Relaxed structures from a DFT study of O on C's site at the Si core of the Frank partial of vacancy type in SiC (P63mc)

They can include metastable forms and reference structures, such as a clean host or a free molecule. Learned potentials proposed many of the starting structures, and made any amorphous part.

The defect in the dipole's cell (C359OSi360, charge +2), relaxed in r2SCAN:
720
Lattice="15.9459 -19.0004 0.0069 16.0182 19.0004 0.1043 0 0 12.3107" pbc="T T T"
C 15.935 -9.079 0.032
Si 19.474 -8.43 0.046
C 14.197 -6.494 0.047
C 21.255 -8.986 0.052
Si 24.793 -8.041 0.065
C 19.488 -6.537 0.064
Si 15.981 -5.932 0.061
Si 21.239 -5.851 0.064
C 16.033 -4.06 0.09
C 21.276 -3.977 0.085
C 10.712 -3.711 0.062
Si 17.793 -3.438 0.09
Si 12.55 -3.338 0.093
Si 23.008 -3.265 0.071
C 17.87 -1.563 0.114
C 23.185 -1.372 0.086
Si 16.125 -0.934 0.132
Si 21.331 -0.919 0.09
Si 19.472 1.56 0.144
C 8.988 2.866 0.116
C 14.285 3.412 0.146
C 19.474 3.426 0.124
Si 10.73 3.747 0.145
Si 21.227 3.996 0.107
Si 16.019 4.062 0.13
C 10.687 5.609 0.11
Si 7.117 5.748 0.065
C 21.27 5.848 0.103
C 16.005 5.934 0.109
Si 12.454 6.377 0.11
Si 17.763 6.577 0.101
C 7.127 7.66 0.064
C 12.465 8.259 0.093
C 17.766 8.467 0.086
Si 10.657 8.682 0.085
Si 15.99 9.08 0.087
C 10.66 10.573 0.068
C 12.693 -1.512 0.169
Si 10.981 -0.87 0.223
C 16.11 0.931 0.152
C 21.198 0.913 0.152
Si 14.376 1.552 0.182
C 11.044 0.919 0.28
Si 9.223 1.024 0.39
Si 6.361 0.23 1.224
C 8.002 -3.32 1.408
Si 4.466 -2.305 1.426
C 4.499 -0.357 1.354
Si 0.807 0.324 1.445
C 16.785 -16.755 1.485
C 18.618 -14.2 1.525
C 13.211 -14.077 1.517
Si 15.021 -13.507 1.523
Si 20.407 -13.516 1.55
C 15.033 -11.586 1.547
C 9.725 -11.123 1.527
Si 13.279 -10.836 1.541
C 7.946 -8.395 1.508
Si 11.513 -8.155 1.542
C 6.168 -5.677 1.482
Si 7.974 -5.226 1.466
C 2.635 -2.902 1.457
C 6.351 2.287 1.481
Si 2.67 2.879 1.478
C 20.401 -11.583 1.574
Si 18.607 -10.995 1.562
C 18.6 -9.092 1.579
C 13.264 -8.943 1.556
C 23.924 -8.737 1.602
Si 16.829 -8.459 1.575
Si 22.119 -8.296 1.594
C 16.847 -6.568 1.596
C 22.126 -6.413 1.604
C 11.521 -6.272 1.557
Si 18.61 -5.934 1.604
Si 13.34 -5.836 1.587
Si 23.867 -5.7 1.603
C 18.652 -4.059 1.624
C 13.4 -3.986 1.627
C 23.882 -3.83 1.604
Si 15.182 -3.419 1.634
Si 20.396 -3.398 1.622
Si 25.575 -3.166 1.603
Si 9.821 -3.013 1.604
C 29.122 -2.932 1.591
C 20.488 -1.536 1.641
Si 23.908 -0.387 1.576
O 25.62 -0.252 1.605
C 30.909 -0.31 1.571
Si 27.228 0.406 1.59
C 27.295 2.417 1.605
Si 29.165 2.981 1.603
Si 8.038 3.309 1.629
C 22.093 3.315 1.647
Si 23.874 3.753 1.616
C 8.029 5.222 1.616
C 23.926 5.605 1.617
C 18.634 5.936 1.642
Si 25.748 5.976 1.62
Si 9.774 6.099 1.641
Si 15.12 6.539 1.647
Si 20.406 6.514 1.634
C 9.795 7.988 1.626
Si 7.98 8.376 1.605
C 15.121 8.427 1.629
C 20.416 8.391 1.621
Si 23.994 8.717 1.619
Si 13.328 8.942 1.628
Si 18.653 9.08 1.622
C 13.319 10.847 1.612
C 18.643 10.977 1.609
Si 11.513 11.292 1.606
Si 22.205 11.414 1.606
Si 16.862 11.634 1.608
C 11.496 13.225 1.598
C 16.846 13.556 1.593
Si 13.234 14.09 1.595
Si 18.647 14.173 1.585
Si 14.995 16.753 1.577
C 15.278 -1.554 1.673
Si 13.548 -0.916 1.705
Si 18.716 -0.935 1.655
C 13.565 0.927 1.735
C 18.657 0.928 1.679
Si 22.051 1.488 1.678
Si 16.926 1.566 1.689
C 11.675 3.324 1.696
C 16.883 3.442 1.67
Si 13.403 3.992 1.682
Si 18.622 4.066 1.659
C 13.368 5.845 1.653
C 9.952 -1.18 1.791
Si 11.825 1.508 1.794
C 8.766 -0.07 2.039
C 7.286 -0.561 2.61
Si 7.186 -2.512 2.902
Si 3.577 0.306 2.927
C 14.04 -16.705 3.032
Si 15.88 -16.1 3.029
Si 8.848 -7.853 3.045
C 8.835 -5.955 3.022
Si 5.318 -4.947 3.013
C 5.351 -3.004 2.974
C 1.729 -0.325 2.972
C 3.59 2.238 3.007
Si 5.408 2.91 3.029
C 15.911 -14.178 3.057
Si 17.713 -13.556 3.067
Si 12.373 -13.319 3.059
C 17.716 -11.637 3.094
C 12.377 -11.404 3.077
Si 15.939 -10.975 3.089
Si 21.264 -10.88 3.12
Si 10.635 -10.58 3.066
C 15.935 -9.079 3.106
C 21.255 -8.985 3.126
C 10.599 -8.689 3.074
Si 14.177 -8.373 3.1
Si 19.474 -8.429 3.122
Si 24.794 -8.041 3.144
C 14.197 -6.494 3.123
C 19.489 -6.536 3.139
C 24.795 -6.156 3.141
Si 15.982 -5.932 3.138
Si 21.24 -5.85 3.146
Si 10.663 -5.575 3.095
Si 26.518 -5.303 3.148
C 10.712 -3.711 3.14
Si 23.009 -3.259 3.136
C 26.493 -3.272 3.142
Si 28.207 -2.318 3.136
C 23.19 -1.359 3.107
C 28.113 -0.293 3.124
Si 30.002 0.351 3.12
C 5.384 4.875 3.081
Si 7.117 5.749 3.143
C 7.127 7.66 3.142
C 10.66 10.574 3.146
C 21.306 10.845 3.147
C 15.975 10.984 3.15
Si 14.179 11.553 3.148
Si 19.541 11.587 3.144
C 14.152 13.496 3.135
C 19.533 13.506 3.127
Si 15.94 14.187 3.13
C 15.914 16.116 3.116
Si 17.742 16.751 3.099
C 16.034 -4.06 3.167
C 21.278 -3.974 3.152
Si 17.795 -3.437 3.169
Si 12.55 -3.338 3.17
C 17.875 -1.562 3.196
C 12.692 -1.512 3.247
Si 16.128 -0.935 3.213
Si 21.337 -0.915 3.19
C 16.119 0.931 3.239
C 21.219 0.915 3.216
Si 19.488 1.558 3.208
C 8.988 2.866 3.193
C 24.677 3.067 3.176
Si 26.527 3.277 3.157
C 14.288 3.412 3.225
C 19.48 3.424 3.194
Si 10.73 3.747 3.223
Si 21.234 3.989 3.191
Si 16.022 4.061 3.21
C 26.592 5.207 3.156
C 10.686 5.609 3.188
C 21.273 5.843 3.166
C 16.006 5.934 3.188
Si 23.072 6.321 3.155
Si 12.454 6.377 3.188
Si 17.764 6.576 3.18
C 23.076 8.193 3.156
C 12.465 8.259 3.171
C 17.766 8.466 3.164
Si 10.657 8.682 3.163
Si 21.321 8.956 3.157
Si 15.99 9.08 3.165
Si 10.981 -0.87 3.3
Si 14.381 1.552 3.265
C 11.043 0.919 3.358
Si 9.223 1.024 3.468
Si 24.214 1.334 3.542
Si 6.361 0.231 4.302
C 4.498 -0.356 4.432
Si 7.974 -5.226 4.543
C 8.002 -3.32 4.486
C 2.635 -2.902 4.535
Si 4.466 -2.305 4.504
Si 0.81 0.324 4.525
C 16.787 -16.754 4.562
C 18.619 -14.198 4.602
C 13.233 -14.047 4.595
Si 15.034 -13.491 4.601
Si 20.408 -13.515 4.626
C 15.04 -11.575 4.625
C 9.731 -11.11 4.604
Si 18.607 -10.995 4.639
Si 13.283 -10.832 4.618
C 13.264 -8.94 4.633
C 7.946 -8.392 4.584
Si 11.513 -8.154 4.618
C 11.521 -6.272 4.633
C 6.168 -5.676 4.559
C 6.351 2.287 4.559
Si 2.671 2.88 4.555
C 20.402 -11.583 4.651
C 18.6 -9.092 4.655
C 23.924 -8.738 4.68
Si 16.829 -8.459 4.651
Si 22.117 -8.299 4.671
C 16.848 -6.568 4.673
C 22.12 -6.425 4.681
Si 18.611 -5.935 4.681
Si 13.34 -5.836 4.664
Si 23.859 -5.697 4.683
C 18.656 -4.06 4.7
C 13.4 -3.986 4.704
C 23.848 -3.864 4.674
Si 15.182 -3.42 4.711
Si 20.403 -3.401 4.701
Si 9.82 -3.013 4.682
Si 25.5 -2.969 4.7
C 29.125 -2.936 4.672
C 20.5 -1.538 4.728
Si 24.242 -1.098 4.677
Si 18.729 -0.936 4.736
C 30.918 -0.31 4.654
C 25.37 0.427 4.676
Si 27.262 0.523 4.657
Si 22.129 1.537 4.735
C 27.38 2.507 4.685
Si 29.202 3.025 4.682
Si 8.038 3.309 4.707
C 16.891 3.441 4.748
C 22.074 3.378 4.734
Si 23.857 3.824 4.712
Si 18.631 4.062 4.738
C 8.028 5.222 4.694
C 23.93 5.652 4.701
C 13.368 5.845 4.731
C 18.638 5.934 4.719
Si 25.755 5.994 4.695
Si 9.774 6.099 4.719
Si 15.12 6.54 4.724
Si 20.411 6.509 4.71
C 9.795 7.988 4.704
Si 7.98 8.377 4.683
C 15.121 8.427 4.707
C 20.418 8.389 4.697
Si 23.995 8.721 4.695
Si 13.327 8.943 4.706
Si 18.655 9.08 4.699
C 13.318 10.848 4.689
C 18.644 10.977 4.686
Si 11.512 11.297 4.684
Si 22.204 11.416 4.683
Si 16.862 11.634 4.686
C 11.499 13.232 4.675
C 16.846 13.556 4.671
Si 13.234 14.09 4.674
Si 18.646 14.174 4.662
Si 14.995 16.754 4.657
C 15.277 -1.555 4.75
Si 13.547 -0.916 4.782
C 13.564 0.926 4.813
C 18.703 0.93 4.766
Si 16.953 1.566 4.772
C 11.675 3.324 4.773
Si 13.403 3.992 4.76
C 9.952 -1.18 4.869
Si 11.824 1.508 4.871
C 8.766 -0.07 5.117
C 7.286 -0.561 5.687
Si 7.186 -2.512 5.98
Si 3.576 0.307 6.006
C 14.052 -16.695 6.111
Si 15.886 -16.096 6.109
C 15.916 -14.174 6.135
Si 17.717 -13.554 6.145
Si 12.386 -13.304 6.137
Si 10.637 -10.574 6.146
Si 8.848 -7.851 6.123
C 8.834 -5.954 6.1
Si 5.318 -4.947 6.091
C 5.351 -3.003 6.052
C 1.73 -0.325 6.052
C 3.59 2.239 6.085
Si 5.408 2.91 6.107
C 17.718 -11.635 6.172
C 12.381 -11.394 6.155
Si 15.943 -10.971 6.167
Si 21.264 -10.882 6.198
C 15.936 -9.076 6.185
C 21.254 -8.99 6.204
C 10.6 -8.685 6.152
Si 14.177 -8.371 6.178
Si 19.472 -8.433 6.201
Si 24.797 -8.035 6.22
C 14.197 -6.493 6.201
C 19.484 -6.542 6.218
C 24.8 -6.155 6.216
Si 15.982 -5.932 6.215
Si 21.235 -5.863 6.224
Si 10.663 -5.575 6.172
Si 26.524 -5.264 6.226
C 16.035 -4.061 6.243
C 21.26 -3.992 6.235
C 10.712 -3.711 6.217
Si 17.795 -3.438 6.244
Si 12.55 -3.339 6.248
Si 22.994 -3.312 6.225
C 26.505 -3.328 6.22
Si 28.184 -2.332 6.212
C 23.172 -1.408 6.217
C 28.109 -0.276 6.193
Si 29.997 0.354 6.197
Si 24.659 1.251 6.172
C 24.686 3.08 6.237
Si 26.566 3.322 6.23
C 5.384 4.875 6.158
C 26.596 5.235 6.235
Si 7.117 5.749 6.22
Si 23.068 6.34 6.24
C 7.127 7.66 6.219
C 23.076 8.207 6.235
C 12.466 8.259 6.248
C 17.767 8.467 6.241
Si 10.658 8.684 6.241
Si 21.32 8.961 6.234
Si 15.99 9.081 6.242
C 10.662 10.573 6.223
C 21.305 10.848 6.224
C 15.975 10.984 6.227
Si 14.179 11.553 6.227
Si 19.541 11.589 6.222
C 14.151 13.496 6.214
C 19.532 13.507 6.205
Si 15.938 14.187 6.209
C 15.913 16.116 6.196
Si 17.741 16.751 6.178
C 17.875 -1.563 6.27
C 12.692 -1.513 6.324
Si 16.129 -0.936 6.287
Si 21.372 -0.907 6.265
C 16.123 0.93 6.309
C 21.335 0.929 6.317
Si 14.384 1.551 6.338
Si 19.555 1.561 6.302
C 8.987 2.866 6.271
C 14.289 3.412 6.3
C 19.487 3.427 6.278
Si 10.73 3.747 6.301
Si 21.234 4.001 6.277
Si 16.023 4.061 6.285
C 10.686 5.609 6.265
C 16.006 5.933 6.264
C 21.272 5.856 6.253
Si 12.454 6.377 6.266
Si 17.764 6.576 6.256
Si 10.98 -0.87 6.378
C 11.042 0.919 6.435
Si 9.222 1.023 6.546
Si 6.361 0.231 7.38
C 4.498 -0.356 7.51
C 16.789 -16.753 7.642
C 6.168 -5.675 7.637
Si 7.973 -5.226 7.621
C 8.002 -3.32 7.563
C 2.635 -2.902 7.613
Si 4.465 -2.305 7.582
Si 0.806 0.325 7.604
C 6.35 2.288 7.637
Si 2.671 2.88 7.634
C 18.619 -14.198 7.681
C 13.235 -14.043 7.672
Si 15.036 -13.489 7.679
Si 20.408 -13.516 7.705
C 15.042 -11.573 7.702
C 20.402 -11.584 7.729
C 9.73 -11.104 7.683
Si 18.608 -10.995 7.718
Si 13.286 -10.828 7.698
C 18.599 -9.094 7.734
C 13.265 -8.937 7.712
Si 16.829 -8.458 7.731
C 7.946 -8.388 7.663
Si 22.117 -8.303 7.749
Si 11.514 -8.152 7.698
C 11.521 -6.271 7.712
Si 13.34 -5.836 7.742
Si 24.235 -1.111 7.747
C 30.911 -0.308 7.733
C 25.333 0.423 7.686
Si 27.249 0.517 7.727
C 16.845 13.556 7.749
Si 18.645 14.174 7.74
Si 14.989 16.754 7.735
C 23.926 -8.738 7.757
C 16.846 -6.568 7.752
C 22.12 -6.431 7.759
Si 18.609 -5.936 7.759
Si 23.864 -5.708 7.759
C 18.651 -4.06 7.779
C 13.401 -3.986 7.782
C 23.849 -3.884 7.761
Si 15.183 -3.42 7.788
Si 20.396 -3.4 7.776
Si 9.821 -3.013 7.76
Si 25.505 -2.977 7.761
C 29.121 -2.934 7.75
C 15.278 -1.555 7.826
C 20.496 -1.535 7.794
Si 18.729 -0.935 7.807
C 18.701 0.93 7.827
Si 16.953 1.565 7.838
C 27.377 2.512 7.759
Si 29.203 3.026 7.759
Si 8.038 3.309 7.785
C 16.887 3.441 7.824
C 22.084 3.367 7.816
Si 23.866 3.81 7.779
Si 13.404 3.992 7.836
Si 18.626 4.063 7.813
C 8.028 5.222 7.771
C 23.93 5.648 7.769
C 13.368 5.845 7.808
C 18.635 5.936 7.796
Si 25.752 6.003 7.778
Si 9.775 6.1 7.797
Si 15.121 6.539 7.801
Si 20.406 6.52 7.787
C 9.796 7.988 7.781
Si 7.981 8.378 7.76
C 15.122 8.426 7.784
C 20.415 8.397 7.775
Si 23.995 8.727 7.775
Si 13.329 8.943 7.784
Si 18.653 9.082 7.777
C 13.32 10.846 7.767
C 18.642 10.979 7.764
Si 11.513 11.3 7.762
Si 22.204 11.417 7.761
Si 16.861 11.634 7.763
C 11.5 13.22 7.754
Si 13.227 14.088 7.752
C 9.952 -1.18 7.947
Si 13.548 -0.916 7.859
C 13.565 0.926 7.887
Si 11.825 1.508 7.947
Si 22.182 1.524 7.925
C 11.676 3.323 7.85
C 8.766 -0.07 8.194
C 7.286 -0.561 8.765
C 5.351 -3.004 9.13
Si 7.186 -2.512 9.058
C 1.728 -0.325 9.13
Si 3.576 0.307 9.084
Si 24.483 1.27 9.108
C 14.046 -16.697 9.189
Si 15.882 -16.098 9.187
C 15.914 -14.175 9.214
Si 17.715 -13.555 9.224
Si 12.383 -13.303 9.214
C 12.382 -11.393 9.233
Si 15.942 -10.972 9.246
Si 10.637 -10.575 9.226
C 10.6 -8.685 9.232
Si 8.848 -7.852 9.203
C 8.835 -5.954 9.179
Si 5.318 -4.947 9.169
C 3.59 2.239 9.164
Si 5.408 2.91 9.185
C 5.383 4.875 9.237
C 17.717 -11.636 9.251
Si 21.264 -10.882 9.277
C 15.936 -9.076 9.264
C 21.253 -8.99 9.284
Si 14.177 -8.372 9.258
Si 19.472 -8.433 9.278
Si 24.797 -8.036 9.299
C 14.197 -6.493 9.28
C 19.482 -6.543 9.296
C 24.8 -6.157 9.301
Si 15.982 -5.933 9.294
Si 21.233 -5.864 9.297
Si 10.663 -5.575 9.251
Si 26.522 -5.265 9.295
C 16.034 -4.061 9.323
C 21.256 -3.994 9.311
C 10.712 -3.711 9.295
Si 17.795 -3.438 9.322
Si 12.55 -3.339 9.325
Si 22.987 -3.311 9.295
C 26.502 -3.332 9.298
Si 28.176 -2.332 9.286
C 17.874 -1.563 9.344
C 23.152 -1.41 9.289
Si 21.348 -0.911 9.337
C 28.081 -0.277 9.276
Si 29.984 0.355 9.274
C 8.988 2.866 9.349
C 24.692 3.091 9.293
Si 26.547 3.32 9.302
Si 21.221 4.012 9.338
C 26.599 5.236 9.311
C 10.686 5.609 9.343
Si 7.117 5.749 9.298
C 16.006 5.933 9.342
C 21.267 5.863 9.325
Si 23.067 6.336 9.31
Si 12.454 6.377 9.343
Si 17.764 6.577 9.334
C 7.127 7.66 9.297
C 23.076 8.204 9.312
C 12.466 8.258 9.326
C 17.767 8.467 9.319
Si 10.659 8.684 9.318
Si 21.32 8.96 9.313
Si 15.99 9.081 9.32
C 10.662 10.572 9.302
C 21.305 10.847 9.302
C 15.975 10.984 9.305
Si 14.178 11.553 9.303
Si 19.541 11.588 9.3
C 14.151 13.496 9.292
C 19.532 13.507 9.282
Si 15.938 14.187 9.286
C 15.912 16.116 9.272
Si 17.74 16.751 9.255
C 12.692 -1.512 9.401
Si 16.128 -0.935 9.363
C 16.121 0.931 9.38
C 21.239 0.919 9.403
Si 14.382 1.552 9.412
Si 19.507 1.56 9.375
C 14.288 3.412 9.378
C 19.475 3.428 9.352
Si 10.73 3.747 9.378
Si 16.022 4.06 9.362
Si 10.981 -0.87 9.455
C 11.042 0.919 9.512
Si 9.223 1.023 9.623
Si 6.361 0.23 10.458
C 8.002 -3.32 10.641
C 4.499 -0.357 10.587
C 16.784 -16.755 10.72
C 13.229 -14.05 10.749
C 7.946 -8.393 10.742
C 6.168 -5.676 10.715
Si 7.974 -5.226 10.699
C 2.635 -2.902 10.69
Si 4.466 -2.305 10.659
Si 0.804 0.324 10.68
C 25.263 0.453 10.693
C 6.351 2.287 10.714
Si 2.669 2.879 10.712
C 18.617 -14.199 10.759
Si 15.03 -13.493 10.756
Si 20.407 -13.516 10.783
C 15.039 -11.577 10.78
C 20.402 -11.583 10.808
C 9.729 -11.114 10.761
Si 18.607 -10.995 10.797
Si 13.283 -10.833 10.777
C 18.6 -9.093 10.813
C 13.264 -8.94 10.791
C 23.924 -8.739 10.835
Si 16.829 -8.46 10.809
Si 22.116 -8.301 10.826
Si 11.513 -8.154 10.777
C 16.846 -6.569 10.831
C 22.119 -6.426 10.837
C 11.521 -6.272 10.791
Si 18.609 -5.937 10.837
Si 13.34 -5.836 10.821
Si 23.858 -5.7 10.833
C 23.845 -3.87 10.843
Si 9.821 -3.013 10.837
Si 25.492 -2.966 10.816
C 29.12 -2.934 10.826
Si 24.222 -1.1 10.806
C 30.905 -0.31 10.807
Si 27.192 0.531 10.795
C 27.364 2.502 10.831
Si 29.19 3.019 10.834
Si 23.85 3.809 10.828
C 8.029 5.222 10.849
C 23.926 5.643 10.845
Si 7.98 8.376 10.838
C 13.318 10.848 10.845
C 18.643 10.977 10.842
Si 11.512 11.296 10.839
Si 22.204 11.415 10.84
Si 16.861 11.634 10.841
C 11.499 13.231 10.833
C 16.846 13.556 10.827
Si 13.232 14.091 10.829
Si 18.646 14.174 10.818
Si 14.99 16.753 10.81
C 18.652 -4.062 10.859
C 13.4 -3.986 10.86
Si 15.182 -3.42 10.866
Si 20.398 -3.406 10.856
C 15.278 -1.554 10.903
C 20.487 -1.545 10.868
Si 13.548 -0.916 10.936
Si 18.718 -0.936 10.885
C 18.669 0.93 10.909
Si 22.058 1.548 10.947
Si 16.933 1.566 10.919
Si 8.038 3.309 10.862
C 11.675 3.324 10.928
C 16.884 3.442 10.903
C 22.056 3.389 10.876
Si 13.403 3.992 10.914
Si 18.624 4.065 10.891
C 13.368 5.845 10.885
C 18.635 5.936 10.876
Si 25.751 5.989 10.856
Si 9.775 6.099 10.874
Si 15.12 6.54 10.878
Si 20.408 6.514 10.868
C 9.796 7.987 10.859
C 15.121 8.427 10.862
C 20.417 8.392 10.856
Si 23.994 8.719 10.853
Si 13.328 8.943 10.861
Si 18.654 9.08 10.855
C 9.953 -1.18 11.024
C 13.564 0.927 10.963
Si 11.824 1.508 11.024
C 8.767 -0.07 11.272
C 7.287 -0.561 11.843
Si 24.191 1.32 11.93
Si 7.186 -2.512 12.136
Si 5.318 -4.948 12.246
C 5.351 -3.004 12.207
C 1.728 -0.326 12.205
Si 3.576 0.306 12.16
C 3.59 2.238 12.241
C 14.034 -16.705 12.265
Si 15.876 -16.101 12.265
C 15.909 -14.179 12.291
Si 17.712 -13.557 12.302
Si 12.368 -13.323 12.292
C 17.715 -11.637 12.329
C 12.375 -11.407 12.311
Si 15.939 -10.976 12.324
Si 10.634 -10.582 12.303
C 10.599 -8.69 12.31
Si 14.177 -8.373 12.336
Si 8.848 -7.854 12.28
C 8.835 -5.955 12.256
Si 10.663 -5.575 12.328
C 28.07 -0.29 12.341
Si 29.984 0.353 12.346
Si 5.408 2.909 12.263
C 5.383 4.875 12.314
C 15.913 16.116 12.349
Si 17.741 16.75 12.332
Si 21.264 -10.881 12.355
C 24.794 -6.157 12.376
Si 26.516 -5.303 12.371
C 26.487 -3.274 12.371
Si 28.196 -2.316 12.36
C 24.665 3.045 12.362
Si 26.516 3.267 12.37
C 26.586 5.2 12.392
Si 23.071 6.32 12.394
C 23.076 8.193 12.392
Si 21.321 8.956 12.392
C 21.306 10.844 12.38
C 15.975 10.984 12.383
Si 14.179 11.553 12.381
Si 19.541 11.587 12.378
C 14.152 13.496 12.369
C 19.533 13.506 12.36
Si 15.94 14.187 12.364
